[DFT (LDA)] trigonal Cd₂HgZn₃Se₆ [P3m1]: theoretical E_LUMO − E_HOMO = 0.027 eV
[DFT-HSE06] triclinic Hf₂TiPd₄As₄ [P1]: theoretical E_LUMO − E_HOMO = 0.000 eV
[DFT-HSE06] In2TiO5 [Cmcm], N substituting for O (2-fold site), 1 in 30: theoretical E_LUMO − E_HOMO = 2.042 eV, total spin moment per cell = 1 Bohr magnetons, highest spin moment of any atom = 0.681 Bohr magnetons
[r2SCAN-L] rhombohedral Mo₃S₄ [R3̄], C on the S site (4-fold site), site fraction 1/16: theoretical E_LUMO − E_HOMO = 0.000 eV